With transition-state theory on optB88-vdW//r2SCAN+rVV10 (no better than guessing on published processes), we obtain for the initial uptake of bis(ethylbenzene)molybdenum after the inhibitor acetic acid (100 Pa; a layer with a one-molecule gap in each cell wherever it stays) on bare W(110) vs. amorphous Si3N4 (4.3 nm⁻² NH2, 4.3 nm⁻² NH) (precursor at 10 Pa) (remark: r2SCAN+rVV10 missed its lab check on sticking probabilities; first steps on ideal surfaces, not a film's selectivity; one patch of a glass that a learned potential made; the limits are for a further step that takes 1 s or no time; the slab has a lower form; this approach missed its lab check on selectivity; uptake on Si3N4 is rough; uptake on W(110) is rough) a minimum log10 ratio of the uptake rate on W(110) to that on Si3N4 at 150 °C of -21.3 and an upper limit of log10 of the uptake rate on W(110) over that on Si3N4 at 150 °C of -7.5.